formula & space group & case & theory & remark & electron band mass [m₀] & expt. \\
\hline
Mg2TlAlI8 & Cmmm & - & DFT-PBEsol & - & 0.45 & - \\
ZrPbO3 & P4mm, tetragonal & +2.4% equibiaxial strain in (100) & DFT-PBE & - & 0.33 & - \\
ScYO3 & Pnma, orthorhombic & +4.5% equibiaxial strain in (001) & DFT-PBE & - & 1.27 & - \\
Nb4LiNa3O12 & C2, monoclinic & +1.5% (001) biaxial strain, out-of-plane dimension fixed & DFT-r2SCAN & - & 3.57 & - \\
SnGeSSe & Pmc21, orthorhombic & +2% equibiaxial strain in (001) & optB88-vdW & - & 0.30 & - \\
Ti2CO6 & C222, orthorhombic & - & DFT-PBE & doubtful & 1.59 & - \\
Al4Te2SeS & P3m1, trigonal & - & PBE+D3(BJ) & - & 0.44 & - \\
BeLi2SiO4 & C2221, orthorhombic & - & DFT-PBEsol & - & 0.56 & - \\
AlB3N4 & Imm2, orthorhombic & under an applied pressure of 4.5 GPa & GLLB-SC & - & 0.65 & - \\
ordered AlP0.75Sb0.25 & Cm, monoclinic & [010]–[001] shear strain: +3.6% & DFT-PBEsol & - & 0.32 & - \\
RbCsClI & P4mm, tetragonal & -2.4% equibiaxial strain in (001) & DFT-r2SCAN & - & 0.39 & - \\
moissanite-6H (SiC) & - & - & DFT-r2SCAN & - & 0.59 & electron mass = 0.69 m_e (6H) \\
TiZrPb2O6 & Amm2, orthorhombic & uniaxial [100] strain of -1% & DFT-PBEsol & doubtful & 0.47 & - \\
hexagonal BN & - & uniaxial [1-100] strain of +1% & GFN1-xTB (tight binding) & - & 0.72 & - \\
GeC2O6 & C222 & - & WC & - & 0.79 & - \\
Sc3InO6 & R3, rhombohedral & - & optB88-vdW & - & 0.61 & - \\
AlInO3 & Cm, monoclinic & - & DFT-PBE & - & 0.27 & - \\
CsGaF4 & I-4m2 & - & revPBE & - & 0.72 & - \\
SnPbBi2O6 & Pmm2, orthorhombic & - & DFT-PBE & - & 0.50 & - \\
TiMgO3 & P4mm, tetragonal & under an applied pressure of 15 GPa & PBE+U & - & 0.45 & - \\
18R-ZnS & R3m, rhombohedral & uniaxial [0001] strain of -1% & DFT-PBEsol & - & 0.17 & unstrained ZnS (hexagonal (C6v)): electron mass = 0.28 m_e (single crystal) \\
ordered ZnS0.5Se0.5 & P3m1, trigonal & +0.8% equibiaxial strain in (0001) & LAK & - & 0.19 & - \\
W3MoSe8 & Pmm2 & - & GFN1-xTB (tight binding) & - & 0.68 & - \\
PbZrBa2O6 & Fm-3m, cubic & +0.75% equibiaxial strain in (111) & DFT-PBEsol & - & 0.37 & - \\